Calculations on BP (F4̄3m) (in shear on (111) along [11-2], other stresses relaxed) with PBEsol (remark: not checked against measurements; another distortion may set in much earlier) yield an engineering shear strain γ_m corresponding to the stress maximum of 49 %.